DFT results

Q: What does HSE06 give for As incorporated on the Cd sublattice (As_Cd) in Mg₃CdTe₄ [No. 215] (ordered structure, atoms exchanged with the bulk elements) (remark: not checked against measurements)?
A: The formation energy with Fermi level in mid gap is 2.59 eV, the most stable charge with Fermi level in mid gap is 1 e, the formation energy with Fermi level at valence band top (charge +1) is 1.22 eV, the formation energy with Fermi level at valence band top (charge 0) is 2.83 eV and the formation energy with Fermi level at valence band top (charge -1) is 4.81 eV.

Task: estimate the r²SCAN with HSE06 band edges result for Sb incorporated on the P sublattice (Sb_P) in Ga₃AlP₄ [No. 215] (ordered structure, atoms exchanged with the bulk elements) (remark: not checked against measurements).
Answer: formation energy with Fermi level in mid gap 1.21 eV and most stable charge with Fermi level in mid gap 0.00 e

Task: estimate the r²SCAN with HSE06 band edges result for Co on In's site in InAlP2 [P-4m2] (with the pure elements as reservoirs) (remark: not checked against measurements).
Answer: formation energy with Fermi level in mid gap 1.13 eV and most stable charge with Fermi level in mid gap -1 e

Task: estimate the r²SCAN with HSE06 band edges result for Sr on Zn's site in MgZn3Se4 [P-43m] (an ordered alloy, with the pure elements as reservoirs) (remark: not converged with the cell's size; not checked against measurements).
Answer: formation energy with Fermi level in mid gap -1.48 eV and most stable charge with Fermi level in mid gap 0.00 e

Task: estimate the r²SCAN with HSE06 band edges result for Gd incorporated on the Li sublattice (Gd_Li) in ferroelectric LiNbO₃ (μ_i = μ_i(pure element) for every species) (remark: the guest's 4f shell is frozen; not checked against measurements).
Answer: formation energy with Fermi level in mid gap -4.49 eV and most stable charge with Fermi level in mid gap 2 e

Q: What does HSE06 give for Mo incorporated on the Zr sublattice (Mo_Zr) in orthorhombic PbZrO₃ (μ_i = μ_i(pure element) for every species) (remark: a hybrid suits this metal reservoir poorly; not checked against measurements)?
A: The formation energy with Fermi level in mid gap is 4.83 eV, the most stable charge with Fermi level in mid gap is 2 e, the formation energy with Fermi level at valence band top (charge +2) is 0.91 eV, the formation energy with Fermi level at valence band top (charge +1) is 2.93 eV, the formation energy with Fermi level at valence band top (charge 0) is 5.37 eV and the formation energy with Fermi level at valence band top (charge -1) is 7.99 eV.

Q: What does rev-vdW-DF2 with HSE06 band edges give for Gd incorporated on the Ti sublattice (Gd_Ti) in cubic SrTiO₃ [No. 221] (μ_i = μ_i(pure element) for every species) (remark: the guest's 4f shell is frozen; not checked against measurements)?
A: The formation energy with Fermi level in mid gap is 2.85 eV and the most stable charge with Fermi level in mid gap is -1 e.

Task: estimate the HSE06 result for Ge incorporated on the P sublattice (Ge_P) in GaAl₃P₄ [No. 215] (ordered structure, atoms exchanged with the bulk elements) (remark: not checked against measurements).
Answer: formation energy with Fermi level in mid gap 2.24 eV, most stable charge with Fermi level in mid gap -1 e, formation energy with Fermi level at valence band top (charge +1) 2.43 eV, formation energy with Fermi level at valence band top (charge 0) 2.66 eV and formation energy with Fermi level at valence band top (charge -1) 3.39 eV